Simulation summary

crystal & symmetry & case & method & remark & result \\
\hline
Mo_3 on single-layer MoS2 & - & adsorbed without reacting with the surface & DFT (PBEsol) & the same calculation in r2SCAN+rVV10 missed its lab check; the flat form isn't level & energy of the heaped or upright form less the flat-lying form 0.29 eV \\
single F-for-O substitution in an amorphous oxide with cation composition In:Ga:Zn = 2:1:2 & - & n-type limit (EF at the CBM), chemical potentials set by ½F2 and ½O2, original first shell of the O site: Ga at 1.82 Å, In at 2.17, 2.27 and 2.31 Å & HISS & a learned potential made the glass; not checked against measurements; one site in one model & formation energy in charge state +1 -0.14 eV \\
rhombohedral Ir7La2 & R-3m, rhombohedral & after r2SCAN structural relaxation & DFT (r2SCAN) & - & (ρ₀λ)_a, constant mean free path 14.2 ×10⁻¹⁶ Ω m²; (ρ₀λ)_c, constant mean free path 20.7 ×10⁻¹⁶ Ω m²; ρ×λ figure of merit (constant mean free path, from the isotropic average of the conductivity tensor) 15.9 ×10⁻¹⁶ Ω m² \\
reaction TaF5* + AlCl3* → AlCl3F* + TaF4* on the Al-terminated Al3Ta(110) surface & - & - & harmonic transition-state theory on RPBE//rev-vdW-DF2 & - & base-10 logarithm of the per-site forward rate constant in s⁻¹ at 200 °C and unit coverages 8.9; base-10 logarithm of the per-site forward rate constant in s⁻¹ at 300 °C and unit coverages 9.5; base-10 logarithm of the per-site forward rate constant in s⁻¹ at 400 °C and unit coverages 10.0; log10(k_rev/s⁻¹) at 300 °C, per site at unit coverages 6.9 \\
amorphous In-Ga-Zn oxide (In:Ga:Zn = 3:1:1) & - & hydroxyl's O at interstitial H (charge -1; with two electrons trapped on metals) & HSE06 ΔSCF on r2SCAN geometries & a learned potential made the glass; most sites may ionize in a larger cell; most sites include a lasting rearrangement of the glass; most sites are probably less stable than at charge +1 & O 1s binding energy shift scatter (1σ, 15 sites) 0.39 eV \\
amorphous Ta2O5 with 4.7×10¹⁴ OH/cm² & - & reaction O-H* + Ru(PhEt)(Et-chd) → O-Ru(PhEt)(Et-chd·H)* (Ru(PhEt)(Et-chd) = (1-ethyl-1,4-cyclohexadiene)(ethylbenzene)ruthenium), 1.27 nm² periodic slab, gas held at 10 Pa & transition-state theory on optB88-vdW//r2SCAN+rVV10 & r2SCAN+rVV10 missed its lab check on sticking probabilities; a lower path may exist; a structure isn't fully relaxed; one patch of a glass that a learned potential made; the slab has a lower form; with estimated vibrations & Arrhenius activation energy of the reaction from the adsorbed state at 250 °C 0.56 eV; log10[k(250 °C)/s⁻¹] for the adsorbed precursor state reacting 6.3; log10 of the forward turnover frequency in s⁻¹ at 250 °C, neglecting the reverse reaction 4.1 \\
C–O bond scission in cyclo[CH(O)CHCHCHCH]* to give C5H5* and O* on Ru(0001) & - & - & r2SCAN+rVV10//rev-vdW-DF2 & not checked against measurements & reaction energy for separately adsorbed reactants and products -1.61 eV \\
Y on Se's site in free-standing monolayer 1T-PtSe2 & - & - & hybrid DFT (HSE06) & depends on the cell's size; the same atoms are lower as another defect; a hybrid suits the metal reservoir poorly; a lower bound, as the guest's own compounds aren't counted; not checked against measurements & uncharged-defect formation energy (Pt-rich, μ_Y from bulk hcp Y) -1.09 eV; uncharged-defect formation energy (Se-rich, μ_Y from bulk hcp Y) -0.32 eV \\
non-crystalline SiCN hydrogenated to 39 at.% H (cell formula Si36N22C28H54) & - & reaction Si-C + H2S → Si-SH + H-C of one molecule with one Si-C bond, Si–C scission at a site chosen as representative, 1.85 Å bond, target Si bound to 1 H, 1 N and 2 C, leaving-group C to 1 H and 3 Si at 106°, 110° and 116° to the cleaved bond & r2SCAN+rVV10 & barely checked against measurements; the glass is a bond-switching model; probably about 0.2 eV too low, to judge by coupled cluster on molecules & transition-state energy relative to the gas-phase molecule and pristine glass 2.92 eV; activation energy relative to the molecule's lowest-energy state next to the bond 3.14 eV \\
monoclinic HfO2 & - & complex formed by a H interstitial and a F interstitial, charge +1, spin 1/2, about C1 symmetry, nucleus: Hf with 7 O at 2.05 to 2.24 Å, 3.06 Å from the atom with the most spin & hybrid DFT (HSE06) & - & spin-up minus spin-down electron count in the atom's Voronoi cell -0.006 electrons; d-orbital spin population in the atom's PAW sphere -0.005 electrons \\
Si-I & - & Sc interstitial, spin state with total moment 0 μB for defect charge +3 and 1 μB for defect charge +2 & DD-r2SCAN & such values missed their lab check & E(q = +3, Req of q = +2) − E(q = +3, Req of q = +3) 0.06 eV; Huang-Rhys parameter for charge state +3, from the relaxed geometry of charge state +2 2.0; effective phonon energy ħΩ in charge state +3, along the +3/+2 configuration coordinate 30 meV; E(q = +2, Req of q = +3) − E(q = +2, Req of q = +2) 0.06 eV; Huang-Rhys parameter for charge state +2, from the relaxed geometry of charge state +3 1.9; effective phonon energy ħΩ in charge state +2, along the +3/+2 configuration coordinate 30 meV \\
the reaction TaH2(Cp)* → TaH2* + (Cp)* on N-terminated ε-TaN(10-11) & - & - & harmonic transition-state theory on rev-vdW-DF2 & this method missed its lab check on barriers; a much lower path may exist; DFT didn't follow the whole path & log₁₀ of the forward rate constant kf (s⁻¹) at 200 °C -4.0; log₁₀ of the forward rate constant kf (s⁻¹) at 300 °C -1.0; log₁₀ of the forward rate constant kf (s⁻¹) at 400 °C 1.1; log10(k_rev/s⁻¹) at 300 °C, per site at unit coverages 8.0 \\